- wurtzite-stannite MgCu2SiSe4, under uniaxial strain of -1.2% in the [010] direction: LDA strain-induced change in total energy 0.733 meV/atom, stress along the uniaxial loading direction (positive for tension) -0.843 GPa